DFT results

Task: estimate the MACE-MPA-0 (machine-learned potential) result for MgCu5S5Se in P3m1 (+1.5% biaxial strain in the (0001) plane).
Answer: V/N 19.7 Å³ per atom

Task: estimate the PET-OMat-S (machine-learned potential) result for In2Ga3Sb5 in Cm.
Answer: V/N 32.5 Å³ per atom

Task: estimate the r2SCAN result for Sn4CSi3 in Amm2 (+1% biaxial strain in the (001) plane).
Answer: V/N 24.5 Å³ per atom

Q: What does r2SCAN give for HfIr5Al4 in P4/mmm (+2.25% uniaxial strain along [001])?
A: The V/N is 14.3 Å³ per atom.

Q: What does LDA give for BaSrNH in P63mc?
A: The V/N is 20.4 Å³ per atom.

Task: estimate the HSE06 result for Na2AlH5 in P4/mmm (+1.2% biaxial strain in the (110) plane).
Answer: V/N 12.3 Å³ per atom

Q: What does PBEsol give for Y2Mn2Ga2B in C2/m (+1% biaxial strain in the (100) plane)?
A: The V/N is 16.4 Å³ per atom.

Task: estimate the r2SCAN result for NiPt3Si8 in Pm-3m (-1.2% biaxial strain in the (110) plane).
Answer: V/N 15.2 Å³ per atom